Relaxed structures from a DFT study of interstitial H near the interface of SiO2 on Si(001) (model 2)

They can include metastable forms and reference structures, such as a clean host or a free molecule. Learned potentials proposed many of the starting structures, and made any amorphous part.

A periodic cell (H7O84Si167, charge -1), relaxed in r2SCAN:
258
Lattice="12.1738 0 0 0 12.1738 0 0.0833 -0.0539 29.9199" pbc="T T T"
H 12.121 8.176 0.053
Si 9.072 6.943 0.208
Si 7.031 10.742 0.536
Si 4.11 5.242 0.667
O 7.854 7.927 0.659
Si 0.941 0.402 0.809
O 8.609 5.569 0.927
H 3.534 1.226 1.112
Si 10.067 3.003 1.09
O 3.863 6.792 1.055
Si 11.167 7.749 1.092
O 2.051 11.415 1.136
Si 4.919 1.755 1.218
Si 0.031 4.091 1.217
Si 10.915 11.636 1.252
Si 7.32 8.835 1.939
O 2.992 9.093 1.88
Si 6.153 0.047 2.211
Si 8.741 4.584 2.233
Si 1.141 2.327 2.293
Si 4.744 3.753 2.369
Si 3.544 7.643 2.414
Si 9.929 1.142 2.479
Si 12.061 6.061 2.462
Si 10.998 9.65 2.463
Si 2.518 10.558 2.451
Si 6.746 4.266 3.536
Si 5.592 7.991 3.505
Si 7.938 0.653 3.634
Si 9.037 9.181 3.619
Si 4.359 11.489 3.613
Si 2.964 2.997 3.68
Si 1.802 6.669 3.706
Si 10.281 5.45 3.822
Si 0.643 10.215 3.825
Si 11.656 1.803 3.873
Si 6.136 6.119 4.9
Si 3.686 1.155 4.977
Si 7.318 2.469 4.991
Si 9.645 7.342 5.046
Si 4.944 9.705 5.016
Si 8.499 10.985 5.018
Si 2.398 4.83 5.053
Si 0.059 12.098 5.129
Si 10.981 3.646 5.159
Si 1.227 8.423 5.169
Si 4.298 5.47 6.313
Si 1.905 0.552 6.422
Si 5.498 1.82 6.352
Si 9.122 3.024 6.428
Si 7.864 6.696 6.408
Si 11.507 7.879 6.436
Si 3.108 9.085 6.405
Si 6.711 10.349 6.404
Si 10.345 11.529 6.403
Si 0.626 4.259 6.49
Si 6.106 -0.001 7.741
Si 4.891 3.648 7.72
Si 3.687 7.265 7.75
Si 9.751 1.181 7.764
Si 1.261 2.386 7.777
Si 8.511 4.864 7.768
Si 12.151 6.08 7.821
Si 7.289 8.524 7.773
Si 10.945 9.72 7.787
Si 2.492 10.909 7.782
Si 7.935 0.564 9.112
Si 11.596 1.762 9.126
Si 3.079 3.023 9.123
Si 6.698 4.238 9.127
Si 1.842 6.705 9.128
Si 5.472 7.913 9.136
Si 9.118 9.112 9.136
Si 0.629 10.321 9.123
Si 4.305 11.561 9.127
Si 10.329 5.451 9.16
Si 3.674 1.186 10.504
Si 7.3 2.369 10.458
Si 10.957 3.587 10.467
Si 2.454 4.862 10.461
Si 6.11 6.093 10.473
Si 9.742 7.309 10.499
Si 1.236 8.526 10.517
Si 4.888 9.752 10.505
Si 8.543 10.936 10.511
Si 12.201 12.118 10.527
Si 9.126 2.937 11.806
Si 0.614 4.238 11.793
Si 4.287 5.479 11.816
Si 7.92 6.72 11.85
Si 1.865 0.545 11.892
Si 5.502 1.772 11.865
Si 11.559 7.93 11.871
Si 3.057 9.186 11.873
Si 6.715 10.355 11.868
Si 10.378 11.485 11.905
Si 1.253 2.426 13.147
Si 8.508 4.804 13.068
Si 12.14 6.056 13.137
Si 3.704 7.336 13.141
Si 9.725 1.134 13.229
Si 4.918 3.643 13.16
Si 7.391 8.583 13.241
Si 6.045 12.12 13.285
Si 11.004 9.701 13.365
Si 2.424 10.921 13.378
Si 10.274 5.386 14.436
Si 1.826 6.734 14.379
Si 11.607 1.798 14.48
Si 3.101 3.031 14.48
Si 6.756 4.245 14.51
Si 5.543 7.947 14.509
Si 7.884 0.507 14.622
Si 9.176 9.103 14.754
Si 0.623 10.29 14.838
Si 4.265 11.496 14.766
Si 2.549 4.961 15.664
Si 11.04 3.639 15.8
Si 6.374 6.174 15.802
Si 7.415 2.446 15.872
Si 9.454 7.014 15.908
Si 12.161 0.135 16.032
Si 3.656 1.294 15.963
Si 1.14 8.244 16.051
Si 4.877 9.559 16.111
Si 8.518 10.96 16.168
O 7.885 6.593 16.43
Si 0.564 4.811 16.91
Si 4.242 6.017 16.993
Si 5.553 1.994 17.202
Si 9.395 2.619 17.183
Si 10.118 0.261 17.271
Si 1.745 1.065 17.336
Si 11.462 7.188 17.343
Si 3.234 8.199 17.265
Si 6.763 9.953 17.541
O 11.077 8.722 17.988
O 5.255 3.3 18.125
O 6.021 0.836 18.235
H 2.116 0.008 18.312
Si 1.359 3.23 18.404
O 9.164 3.405 18.642
Si 4.237 4.428 18.69
O 11.352 6.569 18.915
O 3.067 8.526 18.877
O 2.809 3.72 19.016
H 11.449 5.622 19.038
Si 6.045 11.605 19.017
O 8.874 7.872 19.342
Si 7.319 8.385 19.325
Si 10.244 8.764 19.368
O 6.322 7.087 19.48
O 9.678 10.279 19.456
Si 10.431 11.705 19.47
O 4.554 11.347 19.621
O 0.343 3.119 19.686
O 12.016 11.669 19.889
O 4.856 4.961 20.093
Si 8.885 3.273 20.234
O 7.079 11.752 20.266
O 7.832 2.075 20.489
Si 2.986 8.325 20.479
Si 5.417 6.374 20.636
H 7.077 9.183 20.551
O 9.656 0.288 20.685
O 11.16 8.681 20.696
O 2.335 0.05 20.753
O 1.528 7.789 20.915
Si 3.643 11.275 20.945
Si 8.094 0.572 21.025
O 10.277 2.991 21.007
O 8.221 4.569 20.955
O 4.16 7.331 21
Si 0.759 -0.009 21.138
Si 11.878 2.854 21.135
O 3.181 9.754 21.198
Si 0.062 7.907 21.589
O 0.211 1.415 21.651
O 11.667 6.416 21.816
O 6.301 6.01 21.955
O 4.533 11.72 22.215
O 0.158 3.912 22.258
Si 7.343 4.813 22.304
O 0.679 11.13 22.352
H 7.891 0.455 22.473
O 6.605 3.429 22.757
Si 12.011 5.329 22.939
O 0.129 8.69 23.025
Si 12.235 10.229 23.514
O 8.26 5.237 23.581
O 4.972 1.574 23.741
O 1.151 5.827 23.72
Si 4.591 0.009 23.752
O 10.714 10.735 23.777
O 10.831 5.293 24.029
Si 6.12 2.642 24.087
O 3.141 11.915 24.422
Si 9.434 4.788 24.607
O 5.706 11.393 24.605
O 9.548 3.172 24.719
O 7.329 1.848 24.836
O 8.206 10.64 24.754
O 6.325 8.876 24.949
O 0.97 10.44 24.854
O 3.242 5.221 25.004
O 5.62 6.347 24.963
Si 9.729 11.089 25.007
O 5.487 3.736 25.087
O 9.669 0.532 25.223
Si 1.657 5.412 25.178
Si 6.727 10.393 25.331
Si 8.839 1.911 25.433
Si 4.746 5.094 25.495
Si 2.381 10.958 25.472
O 0.987 3.98 25.595
Si 6.056 7.601 25.883
O 3.323 9.701 25.871
O 9.207 5.451 26.073
O 1.293 6.619 26.204
O 10.301 10.173 26.212
O 2.918 2.445 26.559
O 7.39 7.251 26.726
O 0.457 1.559 26.809
Si 1.385 2.914 26.756
O 4.865 7.907 26.934
O 2.135 11.734 26.868
O 8.784 2.228 27.016
O 6.674 10.544 26.964
O 4.724 5.155 27.114
H 3.634 2.664 27.166
Si 8.283 6.021 27.271
Si 3.737 9 27.279
O 12.024 8.505 27.492
Si 1.099 7.435 27.59
Si 11.124 9.873 27.558
Si 0.9 0.228 27.659
O 7.303 4.813 27.754
O 11.991 11.217 27.84
O 2.432 8.304 27.93
O 5.431 2.916 28.078
O 1.145 3.701 28.133
Si 5.769 4.509 28.148
O 5.515 0.295 28.26
O 4.423 10.06 28.308
Si 5.842 10.868 28.346
O 9.28 0.148 28.493
Si 8.882 1.719 28.53
O 9.158 6.581 28.52
O 0.929 6.283 28.737
O 10.002 9.781 28.751
Si 5.869 1.675 29.04
O 1.279 0.733 29.156
O 7.463 1.829 29.29
Si 1.315 4.787 29.295
O 9.887 2.641 29.397
O 5.494 5.125 29.608
Si 9.394 11.087 29.579
O 2.887 4.713 29.747

A periodic cell (H7O84Si167, charge +1), relaxed in r2SCAN:
258
Lattice="12.1738 0 0 0 12.1738 0 0.0833 -0.0539 29.9199" pbc="T T T"
H 12.122 8.18 0.057
Si 9.061 6.95 0.204
Si 7.029 10.751 0.537
Si 4.105 5.244 0.663
O 7.847 7.94 0.654
Si 0.93 0.413 0.819
O 8.592 5.582 0.934
H 3.524 1.228 1.115
Si 10.059 3.01 1.088
O 3.857 6.795 1.054
Si 11.158 7.754 1.086
O 2.038 11.422 1.139
Si 4.909 1.758 1.212
Si 0.023 4.095 1.211
Si 10.905 11.647 1.257
Si 7.311 8.842 1.933
O 2.979 9.096 1.884
Si 6.143 0.053 2.208
Si 8.728 4.588 2.227
Si 1.128 2.334 2.299
Si 4.732 3.754 2.367
Si 3.533 7.645 2.409
Si 2.507 10.561 2.447
Si 9.915 1.151 2.481
Si 12.047 6.064 2.457
Si 10.986 9.654 2.458
Si 6.733 4.264 3.531
Si 5.582 7.993 3.5
Si 7.923 0.658 3.633
Si 9.026 9.183 3.615
Si 4.349 11.492 3.608
Si 2.953 2.998 3.677
Si 1.788 6.668 3.698
Si 10.269 5.451 3.817
Si 0.629 10.216 3.821
Si 11.642 1.808 3.874
Si 6.122 6.117 4.891
Si 3.671 1.155 4.972
Si 7.301 2.471 4.99
Si 2.385 4.83 5.046
Si 9.632 7.343 5.037
Si 4.931 9.706 5.008
Si 8.485 10.988 5.012
Si 0.044 12.098 5.123
Si 10.964 3.648 5.156
Si 1.213 8.421 5.16
Si 5.479 1.819 6.349
Si 4.283 5.468 6.303
Si 1.889 0.551 6.415
Si 9.106 3.023 6.425
Si 7.85 6.693 6.397
Si 11.492 7.877 6.425
Si 3.095 9.082 6.393
Si 6.696 10.35 6.397
Si 10.329 11.531 6.396
Si 0.612 4.259 6.482
Si 6.091 -0.002 7.736
Si 4.871 3.647 7.715
Si 3.672 7.261 7.737
Si 9.735 1.181 7.76
Si 1.24 2.383 7.768
Si 8.495 4.864 7.76
Si 12.135 6.078 7.81
Si 7.274 8.521 7.759
Si 10.927 9.718 7.772
Si 2.476 10.903 7.768
Si 7.919 0.562 9.107
Si 11.578 1.765 9.123
Si 3.053 3.023 9.114
Si 6.682 4.233 9.118
Si 10.315 5.447 9.15
Si 1.825 6.703 9.112
Si 5.458 7.902 9.121
Si 9.1 9.107 9.119
Si 0.608 10.323 9.104
Si 4.285 11.551 9.116
Si 3.658 1.179 10.483
Si 7.29 2.371 10.452
Si 10.939 3.589 10.468
Si 2.426 4.863 10.451
Si 6.099 6.09 10.464
Si 9.718 7.303 10.48
Si 1.209 8.525 10.491
Si 4.878 9.738 10.488
Si 8.521 10.925 10.495
Si 12.179 12.112 10.513
Si 5.486 1.757 11.839
Si 9.11 2.941 11.809
Si 0.594 4.245 11.8
Si 4.27 5.454 11.795
Si 7.909 6.709 11.845
Si 11.534 7.927 11.845
Si 3.025 9.177 11.845
Si 1.841 0.557 11.87
Si 6.698 10.337 11.859
Si 10.352 11.48 11.886
Si 1.241 2.43 13.145
Si 4.904 3.619 13.133
Si 8.489 4.805 13.082
Si 12.079 6.066 13.137
Si 3.707 7.333 13.097
Si 9.699 1.119 13.213
Si 7.374 8.565 13.234
Si 10.957 9.681 13.337
Si 2.451 10.926 13.342
Si 6.036 12.11 13.259
Si 1.8 6.715 14.348
Si 11.584 1.787 14.447
Si 3.106 3.005 14.475
Si 6.717 4.229 14.495
Si 10.235 5.41 14.48
Si 5.506 7.938 14.486
Si 7.864 0.496 14.606
Si 9.143 9.119 14.766
Si 0.568 10.375 14.772
Si 4.27 11.5 14.756
Si 2.59 4.962 15.639
Si 7.388 2.432 15.844
Si 10.951 3.584 15.784
Si 6.262 6.145 15.774
Si 1.533 8.479 15.816
Si 9.29 7.027 15.937
Si 12.146 0.163 16.032
Si 3.671 1.278 15.978
Si 4.918 9.572 16.086
Si 8.501 10.971 16.17
O 7.738 6.6 16.425
Si 0.626 4.545 16.839
Si 4.215 5.996 17.037
Si 5.572 1.982 17.214
Si 9.325 2.571 17.198
O 0.067 6.061 17.249
Si 10.099 0.278 17.253
Si 1.775 0.974 17.34
Si 3.335 8.214 17.335
Si 6.765 9.959 17.558
Si 10.75 6.549 17.744
O 5.284 3.312 18.105
O 6.078 0.861 18.267
H 2.131 12.068 18.294
Si 1.411 3.086 18.477
H 10.131 5.465 18.54
O 9.048 3.258 18.678
Si 4.248 4.388 18.725
O 11.133 7.807 18.687
O 3.053 8.559 18.906
O 2.845 3.635 19.044
Si 6.043 11.613 19.023
O 10.084 10.155 19.051
Si 7.155 8.444 19.442
Si 10.555 11.665 19.397
O 6.233 7.089 19.484
O 4.552 11.404 19.625
O 0.383 3.001 19.722
O 8.722 8.044 19.718
Si 10.213 8.684 19.669
O 12.117 11.747 19.862
O 4.842 4.93 20.121
O 7.113 11.639 20.241
Si 8.863 3.152 20.291
Si 2.96 8.363 20.524
O 7.89 1.913 20.624
H 6.688 9.236 20.602
O 9.676 -0.006 20.663
Si 5.365 6.356 20.669
O 2.375 0.07 20.821
O 1.45 7.964 20.931
O 10.292 2.866 20.981
O 8.208 4.47 20.969
O 4.069 7.277 21.01
Si 3.692 11.306 20.991
Si 8.151 0.382 21.069
O 11.019 8.814 21.051
Si 0.797 -0.011 21.192
Si 11.885 2.804 21.177
O 3.273 9.77 21.227
O 0.231 1.39 21.752
O 11.701 6.467 21.817
Si 12.227 7.99 21.759
O 6.311 6.008 21.938
O 0.121 3.939 22.224
O 4.605 11.744 22.238
Si 7.33 4.79 22.313
O 0.675 11.048 22.326
H 7.969 0.186 22.507
O 6.559 3.433 22.759
Si 12.006 5.349 22.936
O 0.197 8.687 23.218
O 8.254 5.228 23.571
Si 0.074 10.264 23.59
O 1.154 5.822 23.71
Si 4.618 0.026 23.788
O 4.962 1.595 23.777
O 10.721 10.768 23.789
O 10.813 5.324 24.004
Si 6.113 2.658 24.113
O 3.158 11.922 24.422
Si 9.431 4.799 24.608
O 5.729 11.418 24.643
O 9.565 3.186 24.72
O 7.344 1.866 24.821
O 8.219 10.644 24.776
O 6.325 8.89 24.949
O 0.962 10.561 24.913
O 3.24 5.225 25
O 5.61 6.362 24.96
Si 9.736 11.109 25.03
O 5.503 3.757 25.114
O 9.674 0.55 25.231
Si 1.656 5.416 25.179
Si 8.846 1.929 25.438
Si 6.74 10.397 25.357
Si 4.741 5.11 25.509
Si 2.404 11.01 25.516
O 0.969 3.988 25.583
Si 6.051 7.613 25.882
O 3.31 9.724 25.892
O 9.201 5.466 26.067
O 1.289 6.624 26.199
O 10.323 10.193 26.224
O 2.921 2.495 26.519
Si 1.38 2.925 26.745
O 7.385 7.26 26.724
O 0.46 1.565 26.811
O 4.859 7.92 26.93
O 2.186 11.791 26.911
O 8.777 2.246 27.019
O 6.684 10.535 26.988
O 4.717 5.177 27.126
H 3.618 2.627 27.171
Si 8.275 6.03 27.27
Si 3.733 9.006 27.291
O 12.027 8.508 27.495
Si 1.1 7.436 27.59
Si 11.143 9.883 27.57
Si 0.913 0.249 27.676
O 7.298 4.821 27.752
O 2.432 8.301 27.937
O 12.027 11.216 27.852
O 5.427 2.922 28.074
O 1.144 3.706 28.125
Si 5.765 4.515 28.149
O 5.512 0.298 28.259
O 4.422 10.061 28.325
Si 5.837 10.871 28.358
O 9.281 0.156 28.488
Si 8.877 1.727 28.529
O 9.152 6.586 28.519
O 0.924 6.285 28.736
O 10.016 9.794 28.758
Si 5.865 1.681 29.033
O 1.265 0.767 29.175
O 7.458 1.83 29.293
Si 1.312 4.789 29.288
O 9.882 2.647 29.399
O 5.494 5.121 29.615
Si 9.394 11.098 29.575
O 2.88 4.712 29.751

A periodic cell (H7O84Si167, net moment 1 μB), relaxed in r2SCAN:
258
Lattice="12.1738 0 0 0 12.1738 0 0.0833 -0.0539 29.9199" pbc="T T T"
H 12.124 8.194 0.053
Si 9.068 6.959 0.197
Si 7.035 10.762 0.54
O 7.853 7.948 0.648
Si 4.106 5.254 0.664
Si 0.935 0.426 0.821
O 8.6 5.589 0.922
H 3.527 1.24 1.109
Si 10.061 3.021 1.085
O 3.855 6.805 1.05
Si 11.163 7.766 1.084
O 2.042 11.434 1.135
Si 4.912 1.769 1.213
Si 0.025 4.105 1.215
Si 10.911 11.659 1.257
Si 7.317 8.851 1.93
O 2.982 9.109 1.877
Si 6.146 0.065 2.209
Si 8.731 4.602 2.224
Si 1.132 2.346 2.301
Si 4.734 3.766 2.367
Si 3.536 7.659 2.406
Si 2.51 10.574 2.446
Si 9.917 1.164 2.478
Si 12.052 6.078 2.456
Si 10.99 9.666 2.457
Si 6.736 4.281 3.528
Si 5.586 8.009 3.495
Si 7.926 0.673 3.632
Si 9.029 9.197 3.613
Si 4.35 11.505 3.608
Si 2.956 3.013 3.679
Si 1.792 6.684 3.697
Si 10.27 5.467 3.813
Si 0.633 10.231 3.82
Si 11.643 1.822 3.873
Si 6.126 6.136 4.887
Si 3.674 1.17 4.973
Si 7.304 2.488 4.987
Si 2.387 4.847 5.046
Si 9.635 7.358 5.036
Si 4.935 9.721 5.007
Si 8.487 11.002 5.01
Si 0.044 12.113 5.124
Si 10.966 3.665 5.153
Si 1.216 8.437 5.16
Si 5.482 1.837 6.346
Si 4.287 5.489 6.3
Si 1.89 0.568 6.415
Si 9.107 3.042 6.422
Si 7.853 6.711 6.396
Si 11.495 7.894 6.425
Si 3.098 9.099 6.394
Si 6.7 10.367 6.396
Si 10.33 11.547 6.397
Si 0.611 4.277 6.481
Si 6.093 0.017 7.733
Si 4.875 3.67 7.708
Si 3.674 7.278 7.739
Si 9.734 1.2 7.758
Si 1.242 2.403 7.767
Si 8.496 4.881 7.759
Si 12.135 6.096 7.811
Si 7.275 8.537 7.759
Si 10.929 9.735 7.772
Si 2.478 10.921 7.768
Si 7.918 0.586 9.108
Si 11.576 1.786 9.119
Si 3.059 3.05 9.105
Si 6.683 4.255 9.117
Si 1.824 6.723 9.113
Si 5.461 7.92 9.122
Si 9.102 9.124 9.119
Si 0.61 10.339 9.105
Si 4.289 11.572 9.112
Si 10.313 5.467 9.151
Si 3.663 1.212 10.469
Si 7.287 2.395 10.456
Si 10.939 3.609 10.467
Si 2.426 4.883 10.451
Si 6.094 6.104 10.467
Si 9.718 7.321 10.486
Si 1.208 8.542 10.496
Si 4.872 9.757 10.484
Si 8.523 10.945 10.49
Si 12.185 12.136 10.507
Si 5.479 1.785 11.844
Si 9.11 2.966 11.812
Si 0.59 4.273 11.8
Si 4.263 5.487 11.799
Si 7.905 6.727 11.847
Si 3.029 9.2 11.842
Si 6.699 10.356 11.846
Si 1.854 0.59 11.852
Si 11.533 7.94 11.854
Si 10.359 11.495 11.877
Si 1.242 2.456 13.133
Si 4.889 3.647 13.142
Si 8.488 4.826 13.095
Si 3.656 7.345 13.109
Si 9.706 1.135 13.202
Si 12.087 6.084 13.157
Si 7.354 8.584 13.23
Si 6.031 12.125 13.249
Si 10.973 9.709 13.338
Si 2.435 10.97 13.313
Si 11.59 1.807 14.438
Si 1.778 6.771 14.382
Si 3.084 3.043 14.488
Si 6.71 4.25 14.501
Si 10.236 5.429 14.498
Si 5.477 7.961 14.473
Si 7.867 0.504 14.585
Si 9.141 9.132 14.743
Si 0.617 10.377 14.738
Si 4.26 11.516 14.732
Si 2.534 4.996 15.655
Si 7.389 2.432 15.827
Si 10.941 3.583 15.795
Si 6.238 6.176 15.768
Si 9.278 7.065 15.936
Si 1.337 8.459 15.932
Si 12.164 0.156 15.986
Si 3.671 1.293 15.961
Si 4.871 9.587 16.084
Si 8.5 10.973 16.148
O 7.718 6.639 16.408
Si 0.603 4.521 16.893
Si 4.175 6.049 17.02
Si 10.122 0.246 17.211
Si 5.57 2.009 17.196
Si 9.322 2.523 17.19
Si 1.787 0.941 17.328
Si 3.267 8.265 17.3
O 12.156 5.971 17.42
Si 6.727 10.004 17.51
Si 10.623 6.431 17.776
O 5.305 3.379 18.034
H 2.159 12.005 18.242
O 6.062 0.935 18.31
H 9.882 5.261 18.292
Si 1.442 3.043 18.475
O 9.017 3.131 18.702
Si 4.251 4.423 18.681
O 3.049 8.578 18.902
O 10.378 10.04 18.914
O 2.88 3.616 19.016
O 10.837 7.475 18.983
Si 6.027 11.649 18.989
Si 10.641 11.592 19.317
O 6.285 7.108 19.491
Si 7.026 8.576 19.47
O 4.547 11.434 19.618
O 0.451 2.964 19.756
Si 10.161 8.691 19.763
O 12.171 11.804 19.847
O 8.578 8.428 19.963
O 4.859 4.944 20.085
O 7.112 11.61 20.198
Si 8.882 3.073 20.316
Si 2.97 8.374 20.51
H 6.304 9.31 20.532
Si 5.383 6.365 20.642
O 9.693 11.992 20.577
O 7.965 1.82 20.741
O 2.401 0.095 20.86
O 1.459 7.982 20.943
O 10.333 2.842 20.977
O 8.211 4.403 20.965
O 4.085 7.286 20.993
Si 3.71 11.314 20.992
Si 8.203 0.254 21.052
O 11.023 8.867 21.113
Si 0.82 0.006 21.202
Si 11.922 2.796 21.192
O 3.286 9.779 21.226
O 0.25 1.39 21.806
O 11.705 6.492 21.836
Si 0.064 8.014 21.772
O 6.324 5.991 21.916
O 0.131 3.954 22.228
O 4.636 11.735 22.241
Si 7.33 4.767 22.292
O 0.679 11.043 22.316
H 8.053 -0.029 22.479
O 6.538 3.428 22.755
Si 12.011 5.362 22.937
O 0.228 8.691 23.244
O 8.257 5.206 23.552
Si 0.084 10.272 23.589
O 1.158 5.83 23.72
Si 4.63 0.022 23.786
O 4.959 1.593 23.792
O 10.729 10.771 23.791
O 10.817 5.328 24.007
Si 6.112 2.657 24.112
O 3.168 11.916 24.418
Si 9.432 4.797 24.598
O 9.576 3.185 24.723
O 5.739 11.424 24.656
O 7.352 1.866 24.811
O 8.228 10.637 24.786
O 0.962 10.587 24.918
O 3.246 5.218 25.001
O 5.611 6.365 24.96
O 6.325 8.894 24.953
Si 9.745 11.109 25.03
O 5.515 3.757 25.122
O 9.677 0.55 25.233
Si 1.663 5.419 25.183
Si 8.85 1.93 25.434
Si 6.748 10.398 25.364
Si 4.748 5.109 25.509
Si 2.408 11.017 25.516
O 0.974 3.993 25.589
Si 6.05 7.616 25.884
O 3.306 9.726 25.897
O 9.191 5.468 26.055
O 1.307 6.627 26.207
O 10.335 10.198 26.226
O 2.924 2.501 26.532
O 7.383 7.263 26.726
O 0.465 1.57 26.811
Si 1.383 2.931 26.752
O 4.858 7.923 26.931
O 2.198 11.802 26.912
O 8.773 2.249 27.015
O 6.693 10.535 26.996
O 4.722 5.181 27.126
H 3.624 2.641 27.178
Si 8.278 6.033 27.266
Si 3.736 9.012 27.296
O 12.034 8.512 27.495
Si 1.107 7.441 27.595
Si 11.153 9.889 27.572
Si 0.923 0.255 27.678
O 7.302 4.825 27.755
O 2.437 8.308 27.948
O 12.041 11.219 27.854
O 5.431 2.928 28.078
O 1.14 3.712 28.13
Si 5.768 4.522 28.152
O 5.517 0.305 28.258
O 4.428 10.068 28.326
Si 5.845 10.877 28.363
O 9.289 0.166 28.486
Si 8.88 1.735 28.528
O 9.159 6.593 28.511
O 0.926 6.291 28.741
O 10.023 9.804 28.758
Si 5.869 1.686 29.037
O 1.272 0.778 29.175
O 7.462 1.835 29.292
Si 1.314 4.795 29.294
O 9.883 2.66 29.393
O 5.495 5.133 29.614
Si 9.401 11.109 29.577
O 2.885 4.719 29.746
